| Formula | System | Theory | Remark | Result |
|---|---|---|---|---|
| the gas-phase reaction GeH3(OH) → GeH2 + H2O | - | ωB97M(2)//PBE0-D3(BJ) | not checked against measurements | enthalpy of reaction at 298 K 169.9 kJ mol⁻¹ |
| gas-phase oxidative addition Ru(cod)(CO)2 + H2 → RuH2(cod)(CO)2 | cod: 1,5-cyclooctadiene | PBE0-D3(BJ)//ωB97X-D3(BJ) | the same calculation in ωB97M-V missed its lab check on transition metals' reaction enthalpies | ΔH_rxn at 298 K -84.1 kJ mol⁻¹ |
| the gas-phase reaction Hf(CH3O)(MeCp)2(CH3) + C6H5OH → Hf(OC6H5)(MeCp)2(CH3) + CH3OH | second reactant: a molecular model of a phenolic hydroxyl; surface modeled: an oxidised carbon mask, or a resist | PBE0-D3(BJ)//ωB97X-D3(BJ) | not checked against measurements | ΔH_rxn at 298 K -18.8 kJ mol⁻¹ |
| addition reaction MoO₂F₂ + H₂ → MoH(O)(OH)F₂ in the gas phase | - | PBE0-D3(BJ)//ωB97X-D3(BJ) | not checked against measurements | ΔH_rxn at 298 K 45.5 kJ mol⁻¹ |
| gas-phase reaction IrI3 → IrI2 + I | - | r2SCAN-D4//PBE0-D3(BJ) | not checked against measurements; a ground state's spin is unsure; spin-orbit coupling is treated only roughly | enthalpy of reaction at 298 K 180.7 kJ mol⁻¹ |
| gas-phase reaction Ni(Me-amd)2 → Ni(CH3NC(CH3)NCH2) + HMe-amd | HMe-amd: N,N'-dimethylacetamidine, Me-amd: N,N'-dimethylacetamidinate | ωB97M-V//PBE0-D3(BJ) | not checked against measurements; unsure, as CCSD(T) disagrees; spin-contaminated; a ground state's spin is unsure | enthalpy of reaction at 298 K 275.6 kJ mol⁻¹ |
| gas-phase reaction Ga(NEt2)3 + HF → GaF(NEt2)2 + HNEt2 | - | PBE0-D3(BJ) | not checked against measurements | enthalpy of reaction at 298 K -62.1 kJ mol⁻¹; reaction entropy ΔSr (298 K, 1 bar) 58 J/(mol K) |
| InCl₃ + Si₂H₆ → InHCl₂ + SiH₃SiH₂Cl (gas-phase ligand exchange) | - | PBE0-D3(BJ)//ωB97X-D3(BJ) | not checked against measurements | ΔH_rxn at 298 K 1.8 kJ mol⁻¹ |